DFT results

When the point defect Mg_Ti⁰ in inverse spinel magnesium orthotitanate [Imma, #74] (28-site supercell) is calculated with r2SCAN meta-GGA, the cell spin magnetic moment is 2 μ_B and the maximum spin magnetic moment on a single atom is 0.303 μ_B.

When a hexagonal Zn₆Mg₆Ca(10-11) slab [P6/mmm, #191] (film thickness 12.6 Å) is calculated with PET-OMAD-S (machine-learned potential), the E_surf is 0.85 J m-2.

We ran HSE06 hybrid DFT on a hexagonal CuCoRu₂(11-20) slab [P-6m2, #187] (film thickness 7.8 Å) (remark: doubtful) and found that its WF is 4.16 eV.

When monoclinic GeSeTe [P2₁/m, #11] is calculated with rVV10, the softest optical mode frequency at q = 0 (negative if unstable) is 50.24 cm-1.